Computed values

1. Ti4Ag9C3 (R-3m): a learned potential, quasi-harmonic to first order, on a structure that the potential relaxed and DFT didn't mean linear thermal expansion at 300 K by a learned potential 14.0 10⁻⁶/K, mean Grüneisen parameter at 300 K by a learned potential 2.16, thermal pressure coefficient at 300 K by a learned potential 5.18 MPa/K, thermal expansion along a at 300 K by a learned potential 11.8 10⁻⁶/K, thermal expansion along b at 300 K by a learned potential 11.8 10⁻⁶/K, thermal expansion along c at 300 K by a learned potential 18.4 10⁻⁶/K
2. MgNi (Fd-3m): a learned potential, quasi-harmonic to first order, on a structure that the potential relaxed and DFT didn't mean linear thermal expansion at 300 K by a learned potential 14.3 10⁻⁶/K, mean linear thermal expansion from 300 to 1000 K by a learned potential 15.2 10⁻⁶/K, mean Grüneisen parameter at 300 K by a learned potential 1.34, thermal pressure coefficient at 300 K by a learned potential 3.40 MPa/K, thermal expansion along a at 300 K by a learned potential 14.3 10⁻⁶/K, thermal expansion along b at 300 K by a learned potential 14.3 10⁻⁶/K
3. Hf2TiTaAl3 (P6mm, no. 183): a learned potential, quasi-harmonic to first order, on a structure that the potential relaxed and DFT didn't mean linear thermal expansion at 300 K by a learned potential 8.1 10⁻⁶/K, mean linear thermal expansion from 300 to 1000 K by a learned potential 8.6 10⁻⁶/K, mean Grüneisen parameter at 300 K by a learned potential 1.49, thermal pressure coefficient at 300 K by a learned potential 3.19 MPa/K, thermal expansion along a at 300 K by a learned potential 7.8 10⁻⁶/K, thermal expansion along b at 300 K by a learned potential 7.8 10⁻⁶/K
4. Mn3Co4As4 (P-43m): a learned potential, quasi-harmonic to first order, on a structure that the potential relaxed and DFT didn't mean linear thermal expansion at 300 K by a learned potential 12.8 10⁻⁶/K, mean linear thermal expansion from 300 to 1000 K by a learned potential 13.6 10⁻⁶/K, mean Grüneisen parameter at 300 K by a learned potential 1.60, thermal pressure coefficient at 300 K by a learned potential 4.07 MPa/K, thermal expansion along a at 300 K by a learned potential 12.8 10⁻⁶/K, thermal expansion along b at 300 K by a learned potential 12.8 10⁻⁶/K
5. ScBO3 (R-3c, no. 167): a learned potential, quasi-harmonic to first order, on a structure that the potential relaxed and DFT didn't mean linear thermal expansion at 300 K by a learned potential 4.3 10⁻⁶/K, mean linear thermal expansion from 300 to 1000 K by a learned potential 5.7 10⁻⁶/K, mean Grüneisen parameter at 300 K by a learned potential 0.86, thermal pressure coefficient at 300 K by a learned potential 2.22 MPa/K, thermal expansion along a at 300 K by a learned potential 1.0 10⁻⁶/K, thermal expansion along b at 300 K by a learned potential 1.0 10⁻⁶/K; vs experimental value: ScBO3 (calcite type, R-3c): linear thermal expansion coefficient 1.24 10⁻⁶/K (in the basal plane, 298 K)
6. Co2FeGe (Fm-3m, no. 225): a learned potential, quasi-harmonic to first order, on a structure that the potential relaxed and DFT didn't mean linear thermal expansion at 300 K by a learned potential 9.6 10⁻⁶/K, mean linear thermal expansion from 300 to 1000 K by a learned potential 10.3 10⁻⁶/K, mean Grüneisen parameter at 300 K by a learned potential 1.67, thermal pressure coefficient at 300 K by a learned potential 5.50 MPa/K, thermal expansion along a at 300 K by a learned potential 9.6 10⁻⁶/K, thermal expansion along b at 300 K by a learned potential 9.6 10⁻⁶/K